formula, system, method, remark, result
Al(acac)(CH3)2/Ru(10-11) adsorption complex, acac: acetylacetonate, rev-vdW-DF2, this method missed its lab check, "adsorption energy E_ads (negative = bound) -3.06 eV; ΔEf [Al(s), CH4(g), H2O(g), H2(g) reference] 1.62 eV"
amorphous In-Ga oxide (In:Ga = 1:2), "In atom (with a share of the trapped electrons; neighbours O at 2.07, 2.08, 2.11 and 2.19 Å; nearest metal In at 3.15 Å; 3.18 Å from the defect) at interstitial H (charge -1; as a hydroxyl; nearest metals In at 2.4 Å, In at 2.7 Å, In at 2.7 Å, In at 2.8 Å and In at 3.0 Å)", DFT (r2SCAN), "such values missed their lab check, which had only other elements; a learned potential made the glass; it may ionize in a larger cell; metals trap two of the electrons, and in HSE06 such forms are almost never as stable as charge +1; includes a lasting rearrangement of the glass", QCC C_Q for In-115 -225 MHz; asymmetry parameter of the nuclear quadrupole interaction 0.46